rSCAN predicts that CaHfAu₈Sb₄ (calcium hafnium gold antimonide) (space group C2/m) has an electronic density of states near the Fermi level (within about 0.4 eV) of 0.342 states/eV per atom.
SevenNet-0+D3(BJ) (machine-learned potential) predicts that YLuAl2O6 (space group P-3m1) has a heat of formation of -3.39 eV atom⁻¹.
GGA-PBE predicts that Li₂VCo₃O₈ (lithium vanadium cobalt oxide) (space group R3m) has a heat of formation of -1.57 eV atom⁻¹.
GGA-PBEsol predicts that YbGeP₂ (space group P3m1) (at a pressure of 2 GPa) (remark: doubtful) has an electronic density of states near the Fermi level (within about 0.2 eV) of 0.293 states/eV per atom and a mean Fermi speed of 3.120 10⁵ m/s.